Calculated properties

crystal & space group & functional & remark & bulk-to-shear modulus ratio & longitudinal acoustic velocity [km/s] & S-wave velocity V$_S$ [km/s] & v$_m$ [km/s] & T$_D$ [K] & κ$_{ph}$,min [W/(m K)] \\
\hline
Sr$_2$SnSe$_3$F$_2$ & Pnma, #62 & r2SCAN meta-GGA & - & 1.82 & 3.96 & 2.23 & 2.48 & 260 & 0.58 \\
ZnCoF$_6$ & R-3, #148 & r²SCAN+U & - & 1.26 & 4.52 & 2.81 & 3.10 & 412 & 1.1 \\
TaRh$_4$Zn$_3$ & P4/mmm, #123 & r2SCAN meta-GGA & metallic, and in good metals electrons carry most of the heat & 2.37 & 5.33 & 2.77 & 3.10 & 384 & 1.0 \\
La2RuRh3Ge4 & P-4m2 & r2SCAN meta-GGA & metallic, and in good metals electrons carry most of the heat & 1.74 & 5.08 & 2.90 & 3.22 & 361 & 0.86 \\
Li$_6$MoN$_4$ & P4$_2$/nmc, #137 & r2SCAN meta-GGA & - & 1.23 & 7.88 & 4.92 & 5.42 & 756 & 2.2 \\
LaRhP$_2$ & R-3m, #166 & r2SCAN meta-GGA & metallic, and in good metals electrons carry most of the heat & 1.89 & 5.69 & 3.17 & 3.53 & 396 & 0.95 \\
monoclinic fergusonite-type HoNbO$_4$ & - & r2SCAN meta-GGA & - & 2.42 & 5.79 & 2.99 & 3.35 & 434 & 1.2 \\
AgSbH$_2$Cl$_8$ & C2/m, #12 & r²SCAN+rVV10 & - & 1.90 & 2.69 & 1.49 & 1.66 & 173 & 0.39 \\
WPdPt & Imm2, #44 & r2SCAN meta-GGA & metallic, and in good metals electrons carry most of the heat & 2.18 & 5.10 & 2.72 & 3.04 & 367 & 0.97 \\
Sc$_4$Co$_5$Al & P4/mmm, #123 & r2SCAN meta-GGA & metallic, and in good metals electrons carry most of the heat & 1.51 & 5.97 & 3.54 & 3.92 & 477 & 1.2 \\
ordered Ta$_{1.5}$Nb$_{0.5}$Ru & Cmmm, #65 & r2SCAN meta-GGA & metallic, and in good metals electrons carry most of the heat & 2.25 & 5.24 & 2.77 & 3.09 & 363 & 0.93 \\
SnTeSe4 & P2/m & r²SCAN+rVV10 & - & 1.83 & 2.98 & 1.67 & 1.86 & 184 & 0.39 \\